First-principles data

Formula  Symmetry  Case  Functional  Heat of formation [eV atom⁻¹]  observed
BiI3O3Sr3  No. 148  -  r2SCAN+rVV10  -2.01  -
C2SiTa6  No. 140  -  r2SCAN  -0.31  -
C2PdRb2  No. 164  -  PBE  0.03  -
Li2Pb2S3  No. 15  -  r2SCAN+rVV10  -0.92  -
B2C2Mg  No. 164  -  PBE  0.04  -
Mg6Ni2Sn  No. 71  -  r2SCAN  -0.11  -
PtRbTe  No. 194  -  r2SCAN  -0.66  -
N40Se3Si20W10  No. 5  -  r2SCAN+rVV10  -1.11  -
Ba3O9SrTa2  No. 194  -  r2SCAN  -3.26  -
Cl4NbO4Re  No. 5  -  r2SCAN+rVV10  -1.71  -
CoFe2SnO6  R3  -  r2SCAN+U  -1.66  -
Cu2O5Sr2  No. 51  -  PBEsol  -1.61  -
KSe3Ta  No. 36  -  HSE06  -1.06  -
Au3Mn4Ti2  No. 129  -  r2SCAN  -0.34  -
Cd2IrNa3O6  No. 12  -  PBE  -1.19  -
Ba2EuO3  No. 63  -  r2SCAN+rVV10  -2.87  -
BaO5Yb4  No. 87  -  r2SCAN  -3.00  -
B2F2O3Pb  No. 7  -  r2SCAN+rVV10  -2.58  -
Al2PuTh2  No. 127  -  PBE  -0.14  -
elpasolite BiBr6Cs2Na  -  -  r2SCAN+rVV10  -1.56  -
Rb2B11C  P4mm  -  r2SCAN  -0.05  -
NaAgMnI4  I-4  -  r2SCAN+rVV10  -0.78  -
BiSbTi6  No. 115  -  PBE  -0.25  -
CdI2-type IrTe2  -  spin-unpolarized  r2SCAN  -0.31  -
As2BaBe  No. 44  -  PBE  -0.68  -
AsGe3La5  No. 193  -  PBE  -0.89  -
Ca3CdPb2  Cmmm  -  PBE  -0.49  -
RbAuCO3  Cmmm  -  HSE06+D3  -1.25  -
Ca2O12Ti5  No. 2  -  r2SCAN  -3.31  -
BaLu2O5Sr  No. 63  -  r2SCAN  -3.40  -
AlAsO4  No. 109  -  PBE  -1.90  AlAsO4 (P3121): formation enthalpy -1431.1 kJ/mol (298.15 K)
MnBe2B2  I4/mmm  -  r2SCAN  -0.15  -